Computed values

Compound  Space group  Method  Contribution of hydrogen s orbitals to the density of states at the Fermi level [per eV per atom of any kind]
RhMgNa2H6  Fm-3m, no. 225  r2SCAN meta-GGA  0.039
Cs3NaRuH6  R-3m  r2SCAN meta-GGA  0.000
Ni2Mg3H12  P-4m2, no. 115  r2SCAN meta-GGA  0.106
K2LiCuH6  Fm-3m  r2SCAN meta-GGA  0.170